Computed values

Compound & Theory & Remark & Result \\
\hline
glassy Ge₀.₂₂As₀.₁₃Te₀.₀₆Se₀.₅₉ & r2SCAN with HSE06's shift & a learned potential made the glass & n(1550 nm) 2.706 \\
amorphous Si54N46 at 2.981 g/cm³ & r2SCAN+rVV10 & a learned potential made the glass & modulus of elasticity 229 GPa; average bond length 1.880 Å; formation energy per atom -0.746 eV atom⁻¹; scalar pressure 1.7 GPa \\
glassy Si₀.₄₈Sc₀.₃Mg₀.₂₂O₁.₆₃ & r²SCAN & a learned potential made the glass & formation energy per atom -3.145 eV atom⁻¹ \\
glassy Ta₀.₉₃Lu₀.₀₇O₂.₄₃ & r2SCAN+rVV10 & a learned potential made the glass & ρ 7.652 g cm⁻³; modulus of elasticity 93.3 GPa; average cation coordination number 5.73; average bond length 1.984 Å; formation energy per atom -3.07 eV atom⁻¹ \\
glassy SiAlSrOxNy (Si:Al:Sr = 58:33:9, O:N = 50:50) & r2SCAN with HSE06's shift & a learned potential made the glass & computed optical band gap Eg from the Tauc plot 5.08 eV; n(633 nm) 1.820 \\
glassy Zr₀.₆₈Si₀.₁₆Ta₀.₁Y₀.₀₆O₂.₀₂ & r2SCAN+rVV10 & a learned potential made the glass & ρ 5.340 g cm⁻³; modulus of elasticity 124 GPa; average cation coordination number 6.03; average bond length 2.078 Å; formation energy per atom -3.48 eV atom⁻¹ \\
glassy SiBaMgOxNy (Si:Ba:Mg = 55:40:5, O:N = 58:42) & r2SCAN with HSE06's shift & a learned potential made the glass & computed optical band gap Eg from the Tauc plot 3.95 eV; n(633 nm) 1.868 \\
amorphous Fe69P16W8Ta7 & r²SCAN & a learned potential made the glass & ρ 9.391 g cm⁻³; average coordination number Z 12.3; average bond length 2.613 Å; formation energy per atom -0.0347 eV atom⁻¹ \\